First-principles data

## hexagonal MgPd₂H in P6₂22
r²SCAN results
absolute value of the relative volume change upon uptake of its hydrogen: 8.4 %